DFT results

CuInF6 (R-3) | r2SCAN | shear modulus G: 33.3 GPa | tensile modulus: 77.4 GPa | Poisson's ratio: 0.16 | ρ: 4.87 g/cc | bulk modulus under hydrostatic loading: 34.1 GPa | universal anisotropy index (5G_V/G_R + K_V/K_R − 6): 3.3
Pd8SiP2 (C2/m) | r2SCAN | interband imaginary permittivity ε″ at 0.5 eV: 44 | interband imaginary permittivity ε″ at 0.75 eV: 26 | interband imaginary permittivity ε″ at 1 eV: 24 | interband imaginary permittivity ε″ at 1.25 eV: 29 | interband imaginary permittivity ε″ at 1.5 eV: 25 | interband imaginary permittivity ε″ at 2 eV: 19
ordered Sr0.75Ca0.25Si2 (R32, rhombohedral) | r2SCAN | elastic constant C11: 115 GPa | elastic constant C12: 42.8 GPa | elastic constant C13: 35.1 GPa | elastic constant C33: 129 GPa | elastic constant C44: 31.1 GPa | elastic constant C14: -14.8 GPa
Ag1 Ca1 Fe1 La1 O6 (P1, triclinic) | r²SCAN+U | mean atoms-in-molecules (AIM) charge on Ag: 1.16 e | mean atoms-in-molecules (AIM) charge on Ca: 1.62 e | mean atoms-in-molecules (AIM) charge on La: 2.18 e | mean atoms-in-molecules (AIM) charge on Fe: 1.95 e | mean atoms-in-molecules (AIM) charge on O: -1.15 e
AlB2-type VB2 (P6/mmm) | r2SCAN | electronic density of states at the Fermi level N(E_F): 0.39 per eV per atom
K4Ti2(PO4)F9 (P21/c) | HSE06 | calculated direct band gap: 4.99 eV | calculated band gap with SOC: 4.99 eV
Cs1 H4 N2 Rb1 (Pm, monoclinic) | r²SCAN+rVV10 | valence-band density-of-states effective mass: 4.7 m0 | N_V (300 K): 2.6e+20 cm⁻³ | energy separation ΔE to the next valence band: 0.19 eV
Fe1 Sc2 (P-1, triclinic) | r2SCAN | highest spin moment in any atom-centred sphere: 2.31 μB
SrLa2AlN (P4/mmm) | r²SCAN+rVV10 | n(N 2p) per atom summed over filled states: 4.1 | occupied N 2p band center relative to the Fermi level: -2.62 eV
Mg5Au4Ga4 (I4/m) | r2SCAN | average Bader volume of Mg: 6.9 Å³ | average Bader volume of Au: 34.7 Å³ | average Bader volume of Ga: 17.1 Å³
BaIrZn2Ga (P4/mmm) | r2SCAN | partial DOS of Ba 5d states at E_F per eV and Ba atom: 0.79 | partial DOS of Ir 5d states at E_F per eV and Ir atom: 0.18 | partial DOS of Zn 3d states at E_F per eV and Zn atom: 0.007 | partial DOS of Ga 4s states at E_F per eV and Ga atom: 0.004 | partial DOS of Ga 4p states at E_F per eV and Ga atom: 0.20
Bi3 F1 O4 (C2/m, monoclinic) | r²SCAN+rVV10 | n(F 2p) per atom summed over filled states: 5.7 | centroid of the occupied F 2p PDOS (E_VBM = 0): -3.48 eV